[r²SCAN on HSE06 geometries] wurtzite GaN [No. 186], point defect Au_i, charge +2, spin 1/2, about Cs symmetry, nucleus: Ga with 4 N at 1.95 to 1.98 Å, 2.75 Å from the atom with the most spin (remark: the isotropic part lacks core polarization; in a test radical the isotropic part was over 25% off the all-electron value): Fermi contact term for ⁶⁹Ga = -15.2 MHz, b(⁶⁹Ga) (axial hf term, A∥ = a + 2b) = 0.47 MHz
[optB88-vdW//rev-vdW-DF2] Br loss from SiBrI2* to give SiI2* and Br* on the Si-terminated (210) facet of HfSi (axis convention b < c < a) (remark: the same calculation in rev-vdW-DF2 missed its lab check; the saddle is mainly another motion than the bond's breaking; further bonds break past the saddle): forward barrier E_a,fwd, referenced to the adsorbed reactant = 0.04 eV
[LAK on r²SCAN geometries] amorphous Ga-Zn mixed oxide with a molar Ga-to-Zn ratio of 2:1, O atom (bonded to 2 Ga and 1 Zn; 2.91 Å from the defect) at an O vacancy (charge +2; the missing O was bonded to 3 Ga; nearest metals Ga at 1.7 Å, Ga at 1.9 Å, Ga at 2.5 Å, Ga at 3.3 Å and Zn at 3.3 Å) (remark: such values missed their lab check; a learned potential made the glass; includes a lasting rearrangement of the glass): C_Q (e²qQ/h) of ¹⁷O = 5.34 MHz
[RPBE + harmonic transition-state theory on rescaled r²SCAN geometries and vibrations] NbN [No. 187], migration of the fluorine interstitial, fastest direction: [001], at 1 bar HF and 1 bar H2, dilute limit, compound formation neglected (remark: not checked against measurements): base-10 logarithm of the permeability in atoms per meter per second at 100 °C = -70.9, base-10 logarithm of the permeability in atoms per meter per second at 400 °C = -31.6, base-10 logarithm of the permeability in atoms per meter per second at 800 °C = -13.2
[HSE06 hybrid DFT] near-interface oxygen vacancy in a-La2O3/a-HfO2, with the Fermi level at the a-La2O3 VBM and O2 molecules as reference state, 2.2 Å into a-HfO2 from interface 2, 4 hafnium neighbors (remark: one site in one model; not checked against measurements): ΔE_f, charge state +1 = 3.02 eV, ΔE_f, charge state 0 = 6.25 eV, ΔE_f, charge state -1 = 10.33 eV, ΔE_f, charge state -2 = 14.40 eV
[binary-encounter-Bethe (BEB) theory on G0W0 levels//ωB97X-D3(BJ)] gaseous Si(CH2tBu)(OMe)3, name: trimethoxy(neopentyl)silane (remark: not checked against measurements): electron-impact ionisation rate coefficient for Maxwellian electrons at kT = 2 eV = 4.9e-16 m³/s, electron-impact ionisation rate coefficient for Maxwellian electrons at kT = 3 eV = 4.8e-15 m³/s, electron-impact ionisation rate coefficient for Maxwellian electrons at kT = 5 eV = 3.6e-14 m³/s, electron-impact ionisation rate coefficient for Maxwellian electrons at kT = 10 eV = 2e-13 m³/s
[r2SCAN meta-GGA] amorphous In-Ga mixed oxide with a molar In-to-Ga ratio of 1:2, O atom (bonded to 2 In and 1 Ga; 3.75 Å from the defect) at an O vacancy (charge +2; the missing O was bonded to 2 In and 2 Ga; nearest metals In at 2.0 Å, Ga at 2.3 Å, Ga at 2.4 Å, In at 2.5 Å and In at 3.5 Å) (remark: not checked against measurements; a learned potential made the glass; without the cell's charged background, about 0.2 eV higher per unit of positive charge; with the core hole its sign may differ): initial-state O 1s binding energy relative to the average for oxygen in the defect-free film = -0.42 eV, initial-state O 1s core-level shift (CLS) from the same atom's binding energy in the pristine structure = 0.00 eV
[r²SCAN+rVV10] (0001)-oriented α-Al2O3 with a hydroxylated surface (15.3 bridging OH sites/nm²), band of the bend of CH bonded to two C (mixed with the skeletal bend at C bonded to two C and Si; the 8th highest in wavenumber of 9 such; one mode per cell) at the reacting site after the step O-H* + SiPh(OMe)3 → O-SiPh(OMe)2* + MeOH, lateral cell size 1.4 nm² (remark: such values missed their lab check in r2SCAN+rVV10; the product may have lower forms): harmonic vibrational wavenumber ν̃ = 762 cm^-1